Computed values

According to RPBE, N diffusion along the Σ9 (221)[1-10] symmetric tilt grain boundary in fcc Rh (remark: the same calculation in r2SCAN missed its lab check) has a nitrogen interstitial migration energy in the [1-10] direction of 0.62 eV and a nitrogen interstitial migration energy in the [11-4] direction of 1.36 eV. At the r2SCAN with half a core hole level, an O atom (neighbours Ga at 1.97 Å (which has 5 O), In at 2.13 Å (7 O), In at 2.17 Å (5 O), Zn at 2.40 Å (5 O)) in amorphous multicomponent oxide with In, Ga and Zn cations in a mole ratio of 2:1:2 (defect-free, quenched sample 5, 1 eV broadening, energy scale calibrated to ZnO's measured peak) (remark: not checked against measurements; a learned potential made the glass) shows a X-ray absorption cross-section σ at O K-edge peak 1 of 2 of 1.10 Mb and a peak absorption cross section at the oxygen K edge (2nd peak out of 2) of 1.36 Mb. At the r²SCAN level, an O atom (bonded to 2 In, 1 Ga and 1 Zn; 3.84 Å from the defect) at an O vacancy (charge +2; the missing O was bonded to 2 In, 1 Ga and 1 Zn; nearest metals In at 2.3 Å, In at 2.3 Å, Ga at 2.3 Å, Zn at 2.4 Å and Ga at 3.6 Å) in amorphous multicomponent oxide with In, Ga and Zn cations in a mole ratio of 3:2:1 (remark: not checked against measurements; a learned potential made the glass; includes a lasting rearrangement of the glass; without the cell's charged background, about 0.2 eV higher per unit of positive charge; with the core hole its sign may differ) shows an O 1s binding energy shift in the initial-state approximation, relative to the O mean in the pristine film of 0.51 eV and an initial-state O 1s core-level shift (CLS) from the same atom's binding energy in the pristine structure of 0.11 eV. According to one-shot HSE06 on r2SCAN+rVV10 orbitals and geometries, a freestanding HfO₂ membrane with (101) faces and 8 cation layers, derived from the polar oIII polymorph (Pca2_1) (polar axis c, with 3 H2O taken up on each face per 36 Å² cell) (remark: not checked against measurements; it may have no barrier to the lower form; sensitive to the arrangement of H; only metastable; the k-mesh can miss a band edge) has an ionisation energy of the positively polarised face of 4.82 eV and a calculated bandgap energy (counting any surface states) of 4.15 eV.